Simulation summary

formula; space group; system; theory; remark; result
Si2CGe; R3m; -; PET-MAD-S 1.6 (machine-learned potential); -; volume per atom 15.1 Å³/atom
N3 Na1 Si2; Cmc2₁, #36; (110) slab, 14.3 Å thick; HSE06@PBE; -; IP 5.34 eV
MnP-type tungsten monophosphide; Pnma, #62; -; GGA-PBEsol; -; near-Fermi-level density of states (DOS, window half-width ≈ 0.2 eV) 0.393 states/eV per atom
Mn1 Se5 Zn4; R3m, #160; (11-20) slab, 6.1 Å thick; AM05; doubtful: it includes the strain energy of another functional's geometry; surface formation energy 0.46 J/m²